Simulation summary

| compound | case | functional | remark | ¹¹⁵In quadrupole coupling C_Q (eQV_zz/h) [MHz] | quadrupole asymmetry parameter η |
|---|---|---|---|---|---|
| InGaZnO4 (amorphous, low density, 5.53 g/cm³) | In atom (bonded to 6 O; 3.59 Å from the defect) at an O vacancy holding one H (charge +1; as H on metal; the missing O was bonded to 2 In and 1 Zn; nearest metals In at 2.1 Å, In at 2.1 Å, Zn at 2.7 Å, Zn at 3.6 Å and Zn at 3.6 Å) | r²SCAN | such values missed their lab check, which had only other elements; a learned potential made the glass | -162 | 0.46 |